With vdW-DF-cx, we obtain for Sc₂CrMn₂Fe in No. 12 (remark: doubtful: it includes the strain energy of another functional's geometry) a formation energy per atom of 0.0 eV/atom.

With HSE06 hybrid DFT, we obtain for AuSbF₆ in No. 148 a c33 of 10.01 GPa, a c44 of 1.23 GPa, a Poisson's ratio (Voigt–Reuss–Hill average) of 0.384, a polycrystalline longitudinal sound velocity of 1.066 km/s, a polycrystalline shear wave velocity of 0.463 km/s and a Debye temperature from elastic wave velocities of 58.01 K.